Calculated properties

[r2SCAN meta-GGA] orthorhombic Al3B2Mo2 (space group Cmmm): volumetric mass density = 5.78 g cm⁻³, atomization energy per atom = 5.23 eV per atom, N(E_F) = 0.359 per eV per atom
[DFT (PBEsol)] Ni9Pd2B10 (space group C2/m): bulk modulus = 271 GPa
[r2SCAN meta-GGA] alpha-Mg2V2O7 (space group P21/c), (010) surface: VBM depth below vacuum = 8.43 eV
[r2SCAN meta-GGA] Ba3La2Si3O12 (space group Ia-3d): shear modulus = 41 GPa, Young's modulus E = 108 GPa